First-principles data

## Hf2VNi9 (#123)
r²SCAN results
magnetisation: 0.10 T
spin polarisation at Fermi level: 87 %

## Sc3CoNi2 (Cmmm)
r²SCAN results
magnetisation: 0.13 T
spin polarisation at Fermi level: 25 %

## Sc2Fe5GeB2 (P4/mbm)
r²SCAN results
magnetisation: 0.73 T
spin polarisation at Fermi level: -41 %

## Hf3Zr3CoAl2 (#189)
r²SCAN results
magnetisation: 0.029 T
spin polarisation at Fermi level: -12 %

## BaSc(AsO4)2 (#12)
r²SCAN results
magnetisation: 0.061 T

## Fe5Ni7 (C2/m)
r²SCAN results
magnetisation: 1.68 T
spin polarisation at Fermi level: -57 %

## NiPt4Ag (#123)
r²SCAN results
magnetisation: 0.24 T
spin polarisation at Fermi level: -27 %

## Pd3Pt3In (#176)
r²SCAN results
magnetisation: 0.090 T
spin polarisation at Fermi level: -36 %

## La5Pt2Sn (#140)
r²SCAN results
magnetisation: 0.024 T
spin polarisation at Fermi level: 10 %

## HfWFe4 (#216)
r²SCAN results
magnetisation: 1.30 T
spin polarisation at Fermi level: 44 %

## Li6Yb(BO3)3 (P21/c)
r²SCAN results
magnetisation: 0.063 T

## Ba6SrMg (#139)
r²SCAN results
magnetisation: 0.00 T

## Mn2FeGaO6 (#1)
r2SCAN+U results
magnetisation: 0.34 T

## Sr2PtGa (#11)
r²SCAN results
magnetisation: 0.031 T
spin polarisation at Fermi level: -7 %

## K3Mg2PuCl9 (#12)
r2SCAN+rVV10 results
magnetisation: 0.17 T

## FeNi5Pt2 (#139)
r²SCAN results
magnetisation: 0.89 T
spin polarisation at Fermi level: -50 %

## Ce2AmBi3 (#164)
r2SCAN+rVV10 results
magnetisation: 0.46 T
spin polarisation at Fermi level: 88 %

## AgNi2RuO6 (R3)
r2SCAN+U results
magnetisation: 0.11 T

## FeCo3 (#123)
r²SCAN results
magnetisation: 2.16 T
spin polarisation at Fermi level: -58 %

## Co2InSnO6 (#146)
r2SCAN+U results
magnetisation: 0.32 T

## ytterbium orthovanadate (#141)
r²SCAN results
magnetisation: 0.15 T

## Y2Sc2CBi2 (#139)
r²SCAN results
magnetisation: 0.11 T
spin polarisation at Fermi level: 20 %

## MnCr2Te6 (#12)
r2SCAN+rVV10 results
magnetisation: 0.41 T
spin polarisation at Fermi level: 24 %

## HfRh2Au (P4/mmm)
r²SCAN results
magnetisation: 0.078 T
spin polarisation at Fermi level: -32 %

## C28H20CoN8O12 (#5)
r2SCAN+rVV10 results
magnetisation: 0.050 T

## Ni5Rh6Pt (#65)
r²SCAN results
magnetisation: 0.76 T
spin polarisation at Fermi level: -32 %

## Zr3CoCu2 (#65)
r²SCAN results
magnetisation: 0.041 T
spin polarisation at Fermi level: -24 %

## NiNbO4 (C2/m)
r2SCAN+U results
magnetisation: 0.16 T
spin polarisation at Fermi level: 100 %

## cupric phosphate (#14)
r²SCAN results
magnetisation: 0.085 T

## SrCa2PuO6 (#146)
r²SCAN results
magnetisation: 0.15 T

## Pd2CrSe6 (#12)
r2SCAN+rVV10 results
magnetisation: 0.17 T
spin polarisation at Fermi level: 29 %

## MnTi2F9 (#12)
r2SCAN+U results
magnetisation: 0.38 T
spin polarisation at Fermi level: 100 %